borophosphosilicate glass with three B and two P to 14 Si (modelled as Si28B6P4O75), reaction P=O + NH3 → P(NH2)-OH of one molecule with one P=O bond, at one 1.45 Å bond picked for a low transition state, with the attacked P bonded to O at 1.45, O at 1.56, O at 1.57 and O at 1.58 Å, and the double bond's O to P at 1.45 Å, the 2nd of 2 such, with the molecule beside it, before it reacts
functional: r2SCAN+rVV10
remark: the glass is a bond-switching model
distance from the attacked P to the double bond's O: 1.45 Å
internuclear distance r between the attacked phosphorus and the nitrogen of the attacking molecule: 3.24 Å
r(N_mol···H_transferred): 1.02 Å
distance from the double bond's O to the transferred H: 2.51 Å

Si32P4O74 model of phosphosilicate glass with one phosphorus atom per eight silicon atoms, reaction P=O + HF → P(F)-OH of one molecule with one P=O bond, at one 1.46 Å bond picked for a low transition state, with the attacked P bonded to 4 O, and the double bond's O to 1 P, in the product
functional: r2SCAN+rVV10
remark: the glass is a bond-switching model
distance from the attacked P to the double bond's O: 1.58 Å
internuclear distance r between the attacked phosphorus and the fluorine of the attacking molecule: 1.71 Å
r(F_mol···H_transferred): 2.06 Å
distance from the double bond's O to the transferred H: 0.98 Å